At the r2SCAN+rVV10 level, melt-quenched amorphous silicon aluminum yttrium oxide (Al/(Si+Al+Y) = 0.33, Y/(Si+Al+Y) = 0.17) (remark: a learned potential made the glass) shows a dens. of 3.027 g/cc, a Young's modulus of elasticity of 89.7 GPa, an average number of nearest neighbors per cation of 4.54, an average bond distance of 1.850 Å and a formation energy relative to the pure elements of -3.18 eV per atom.

At the a learned potential level, melt-quenched amorphous As-Se-Sb (40.5 at.% Se and 11.5 at.% Sb, balance As) shows a dens. of 4.588 g/cc, an atomic density of 33.71 atoms/nm³ and a mean coordination number (MCN) of 2.629.

According to r2SCAN+rVV10, amorphous Si87Ba7Al6 oxynitride with 65% N (remark: a learned potential made the glass) has a dens. of 3.181 g/cc, a Young's modulus of elasticity of 176 GPa, an average number of nearest neighbors per cation of 4.30, an average bond distance of 1.887 Å and a formation energy relative to the pure elements of -1.71 eV per atom.

At the r2SCAN+rVV10 level, melt-quenched amorphous hafnium tantalum oxide (Ta/(Hf+Ta) = 0.45) (remark: a learned potential made the glass) shows a dens. of 8.647 g/cc, a Young's modulus of elasticity of 119 GPa, an average number of nearest neighbors per cation of 6.16, an average bond distance of 2.049 Å and a formation energy relative to the pure elements of -3.38 eV per atom.

At the r2SCAN+rVV10 level, melt-quenched amorphous Se-Te-Ge-Sn (35 at.% Te, 20 at.% Ge and 6 at.% Sn, balance Se) (remark: a learned potential made the glass) shows a dens. of 4.942 g/cc, a Young's modulus of elasticity of 18.4 GPa, an average CN of 2.56, an average bond distance of 2.555 Å and a formation energy relative to the pure elements of -0.101 eV per atom.

At the r2SCAN+rVV10 level, amorphous As48Ga17Se35 (remark: a learned potential made the glass) shows a dens. of 4.706 g/cc, a Young's modulus of elasticity of 27.4 GPa, an average CN of 2.99, an average bond distance of 2.459 Å and a formation energy relative to the pure elements of -0.182 eV per atom.

According to r2SCAN+rVV10, melt-quenched amorphous zirconium tantalum aluminum oxide (Ta/(Zr+Ta+Al) = 0.34, Al/(Zr+Ta+Al) = 0.07) (remark: a learned potential made the glass) has a dens. of 6.219 g/cc, a Young's modulus of elasticity of 116 GPa, an average number of nearest neighbors per cation of 6.09, an average bond distance of 2.064 Å and a formation energy relative to the pure elements of -3.38 eV per atom.

According to r2SCAN+rVV10, amorphous Hf70Zn30 oxide (remark: a learned potential made the glass) has a dens. of 8.689 g/cc, a Young's modulus of elasticity of 130 GPa, an average number of nearest neighbors per cation of 5.85, an average bond distance of 2.082 Å and a formation energy relative to the pure elements of -3.24 eV per atom.

At the r2SCAN+rVV10 level, amorphous Si50Al25P25 oxide (remark: a learned potential made the glass) shows a dens. of 2.406 g/cc, a Young's modulus of elasticity of 67.3 GPa, an average number of nearest neighbors per cation of 4.05, an average bond distance of 1.634 Å and a formation energy relative to the pure elements of -2.84 eV per atom.

According to r2SCAN+rVV10, melt-quenched amorphous Hf-Si-O (cation ratio Hf:Si = 71:29) (remark: a learned potential made the glass) has a dens. of 7.130 g/cc, a Young's modulus of elasticity of 114 GPa, an average number of nearest neighbors per cation of 5.57, an average bond distance of 2.000 Å and a formation energy relative to the pure elements of -3.48 eV per atom.

According to r2SCAN+rVV10, amorphous Hf68Al17Si8Y7 oxide (remark: a learned potential made the glass) has a dens. of 7.724 g/cc, a Young's modulus of elasticity of 135 GPa, an average number of nearest neighbors per cation of 5.91, an average bond distance of 2.055 Å and a formation energy relative to the pure elements of -3.59 eV per atom.

According to r2SCAN+rVV10, melt-quenched amorphous lead hafnium lanthanum tungsten oxide (Hf/(Pb+Hf+La+W) = 0.26, La/(Pb+Hf+La+W) = 0.14, W/(Pb+Hf+La+W) = 0.1) (remark: a learned potential made the glass) has a dens. of 8.174 g/cc, a Young's modulus of elasticity of 50.3 GPa, an average number of nearest neighbors per cation of 5.29, an average bond distance of 2.269 Å and a formation energy relative to the pure elements of -2.52 eV per atom.

At the r2SCAN+rVV10 level, melt-quenched amorphous zinc gallium hafnium oxide (Ga/(Zn+Ga+Hf) = 0.41, Hf/(Zn+Ga+Hf) = 0.09) (remark: a learned potential made the glass) shows a dens. of 5.976 g/cc, a Young's modulus of elasticity of 114 GPa, an average number of nearest neighbors per cation of 4.60, an average bond distance of 1.964 Å and a formation energy relative to the pure elements of -2.01 eV per atom.

At the r2SCAN+rVV10 level, melt-quenched amorphous Se-Te-As-Ge (31 at.% Te, 20 at.% As and 9 at.% Ge, balance Se) (remark: a learned potential made the glass) shows a dens. of 4.820 g/cc, a Young's modulus of elasticity of 16.3 GPa, an average CN of 2.41, an average bond distance of 2.523 Å and a formation energy relative to the pure elements of -0.0147 eV per atom.

According to r²SCAN, a-W-Ti-Zr-Si (27 at.% Ti, 24 at.% Zr and 15 at.% Si, balance W) (remark: a learned potential made the glass) has a dens. of 9.527 g/cc, an average CN of 12.3, an average bond distance of 2.938 Å and a formation energy relative to the pure elements of -0.0499 eV per atom.

According to r2SCAN+rVV10, melt-quenched amorphous aluminum silicon oxide (Si/(Al+Si) = 0.4) (remark: a learned potential made the glass) has a dens. of 2.761 g/cc, a Young's modulus of elasticity of 109 GPa, an average number of nearest neighbors per cation of 4.30, an average bond distance of 1.737 Å and a formation energy relative to the pure elements of -3.07 eV per atom.

According to r2SCAN+rVV10, melt-quenched amorphous HfScON (25.3 at.% Hf, 12.5 at.% Sc, 47.9 at.% O and 14.3 at.% N) (remark: a learned potential made the glass) has a dens. of 7.983 g/cc, a Young's modulus of elasticity of 142 GPa, an average number of nearest neighbors per cation of 5.94, an average bond distance of 2.118 Å and a formation energy relative to the pure elements of -3.25 eV per atom.

At the r²SCAN level, amorphous Ni72Ta23W5 (remark: a learned potential made the glass) shows a dens. of 12.39 g/cc, an average CN of 12.2, an average bond distance of 2.596 Å and a formation energy relative to the pure elements of -0.103 eV per atom.

At the r2SCAN+rVV10 level, melt-quenched amorphous AsTe (remark: a learned potential made the glass) shows a dens. of 5.349 g/cc, a Young's modulus of elasticity of 20.0 GPa, an average CN of 2.55 and a formation energy relative to the pure elements of 0.122 eV per atom.

At the r2SCAN+rVV10 level, amorphous Sn54Si30In8Mg8 oxide (remark: a learned potential made the glass) shows a dens. of 5.055 g/cc, a Young's modulus of elasticity of 94.3 GPa, an average number of nearest neighbors per cation of 5.14, an average bond distance of 1.962 Å and a formation energy relative to the pure elements of -2.16 eV per atom.

At the r2SCAN+rVV10 level, melt-quenched amorphous aluminum zirconium barium silicon oxide (Zr/(Al+Zr+Ba+Si) = 0.12, Ba/(Al+Zr+Ba+Si) = 0.11, Si/(Al+Zr+Ba+Si) = 0.07) (remark: a learned potential made the glass) shows a dens. of 3.673 g/cc, a Young's modulus of elasticity of 114 GPa, an average number of nearest neighbors per cation of 4.97, an average bond distance of 2.020 Å and a formation energy relative to the pure elements of -3.28 eV per atom.

According to r2SCAN+rVV10, melt-quenched amorphous tin germanium zinc oxide (Ge/(Sn+Ge+Zn) = 0.22, Zn/(Sn+Ge+Zn) = 0.13) (remark: a learned potential made the glass) has a dens. of 5.896 g/cc, a Young's modulus of elasticity of 106 GPa, an average number of nearest neighbors per cation of 5.41, an average bond distance of 2.013 Å and a formation energy relative to the pure elements of -1.70 eV per atom.

According to r2SCAN+rVV10, amorphous Ge37As28Sb5Te30 (remark: a learned potential made the glass) has a dens. of 5.331 g/cc, a Young's modulus of elasticity of 31.6 GPa, an average CN of 3.08, an average bond distance of 2.592 Å and a formation energy relative to the pure elements of 0.0909 eV per atom.

At the r2SCAN+rVV10 level, melt-quenched amorphous Y-doped Al2O3 (23 cation % Y) (remark: a learned potential made the glass) shows a dens. of 3.658 g/cc, a Young's modulus of elasticity of 131 GPa, an average number of nearest neighbors per cation of 4.93, an average bond distance of 1.951 Å and a formation energy relative to the pure elements of -3.38 eV per atom.

According to r2SCAN+rVV10, melt-quenched amorphous ITO (In:Sn = 55:45) (remark: a learned potential made the glass) has a dens. of 6.709 g/cc, a Young's modulus of elasticity of 117 GPa, an average number of nearest neighbors per cation of 5.79, an average bond distance of 2.120 Å and a formation energy relative to the pure elements of -1.78 eV per atom.

At the r2SCAN+rVV10 level, melt-quenched amorphous Zr-Ti-O (cation ratio Zr:Ti = 55:45) (remark: a learned potential made the glass) shows a dens. of 4.861 g/cc, a Young's modulus of elasticity of 127 GPa, an average number of nearest neighbors per cation of 6.25, an average bond distance of 2.054 Å and a formation energy relative to the pure elements of -3.50 eV per atom.

At the a learned potential level, melt-quenched amorphous Se-As-Ga-Ge (24 at.% As, 14 at.% Ga and 11.5 at.% Ge, balance Se) shows a dens. of 4.513 g/cc, an atomic density of 35.77 atoms/nm³ and a mean coordination number (MCN) of 2.88.

At the r2SCAN+rVV10 level, melt-quenched amorphous indium tin hafnium zinc oxide (Sn/(In+Sn+Hf+Zn) = 0.28, Hf/(In+Sn+Hf+Zn) = 0.15, Zn/(In+Sn+Hf+Zn) = 0.14) (remark: a learned potential made the glass) shows a dens. of 7.035 g/cc, a Young's modulus of elasticity of 114 GPa, an average number of nearest neighbors per cation of 5.68, an average bond distance of 2.105 Å and a formation energy relative to the pure elements of -2.08 eV per atom.

According to r2SCAN+rVV10, melt-quenched amorphous aluminum silicon oxide (Si/(Al+Si) = 0.35) (remark: a learned potential made the glass) has a dens. of 2.869 g/cc, a Young's modulus of elasticity of 116 GPa, an average number of nearest neighbors per cation of 4.34, an average bond distance of 1.753 Å and a formation energy relative to the pure elements of -3.09 eV per atom.

At the r²SCAN level, a-Ti-Co-Cu-B (24 at.% Co, 18 at.% Cu and 7 at.% B, balance Ti) (remark: a learned potential made the glass) shows a dens. of 6.223 g/cc, an average CN of 12.2, an average bond distance of 2.681 Å and a formation energy relative to the pure elements of -0.118 eV per atom.

According to r2SCAN+rVV10, melt-quenched amorphous Se-Si-Ge (37 at.% Si and 10 at.% Ge, balance Se) (remark: a learned potential made the glass) has a dens. of 3.529 g/cc, a Young's modulus of elasticity of 26.2 GPa, an average CN of 2.91, an average bond distance of 2.343 Å and a formation energy relative to the pure elements of -0.249 eV per atom.

According to a learned potential, amorphous Sb25As15Se36S24 has a dens. of 4.388 g/cc and an atomic density of 33.97 atoms/nm³.